| formula | case | functional | remark | mean bond length ⟨r⟩ of the stretching bonds [Å] |
|---|---|---|---|---|
| α-cristobalite SiO2(101) with a single-silanol density of 4.9 nm⁻² | band of the symmetric N-C stretch of CH3 bonded to N (mixed with the rock of CH3 bonded to N; Si-N stretch of N bonded to two C and Si; the higher in wavenumber of 2 such; one mode per cell) at the reacting site after the step O-SiMe3* + SiH(NMe2)3 → O-SiH(NMe2)2* + SiMe3(NMe2) (earlier: SiMe3(NMe2) binds at O-H and loses NMe2 as HNMe2), lateral cell size 1.6 nm² | rev-vdW-DF2 | the product may have lower forms | 1.457 |